First-principles data

| formula | space group | functional | μ_0M_s [T] | spin polarization ratio at the Fermi energy (absolute value) [%] |
|---|---|---|---|---|
| FeAl | P4/mmm | DFT-r2SCAN | 0.00 | 0.00 |